Calculated properties

Q: What does r2SCAN give for AsO7Y3 (space group Cmcm) (remark: has imaginary modes; without LO-TO splitting)?
A: The highest phonon wavenumber at q = 0 (without LO–TO splitting) is 751 1/cm.